Computed values

[transition-state theory on r2SCAN+rVV10] clean C54-TiSi2(001) surface, tricarbonyl(trimethylenemethane)ruthenium adsorbed on a full inhibitor layer of (dimethylamino)trimethylsilane (bound by SiMe3(NMe2) → SiC3H9* + C2H6N*; 1.3 per nm²), less one molecule per cell,, surface cell area 1.57 nm², p = 10 Pa (remark: not checked against measurements; the adsorbed molecule has taken so much charge that it has all but reacted; the slab has a lower form; with estimated vibrations): log10 of the equilibrium fractional coverage of the molecular (non-dissociated) precursor state at 250 °C, ignoring its reactions = 0.0
[LAK] LiCu2Si (Fm-3m) (remark: not checked against measurements): areal ballistic conductance for transport normal to the (001) plane = 0.806 ×10¹⁵ S/m², areal ballistic conductance for transport normal to the (110) plane = 0.810 ×10¹⁵ S/m², areal ballistic conductance for transport normal to the (111) plane = 0.834 ×10¹⁵ S/m², average Sharvin conductance per unit area over all plane orientations = 0.818 ×10¹⁵ S/m²